DFT results

low-density a-InGaZnO$_{4}$ model with ρ = 5.24 g·cm⁻³, O atom (bonded to 3 Ga at 1.82 to 1.90 Å), defect-free, melt-quenched sample 6 / HSE06 on r2SCAN geometries (remark: such values missed their lab check; a learned potential made the glass) / ¹⁷O quadrupole coupling C_Q (eQV_zz/h): 5.64 MHz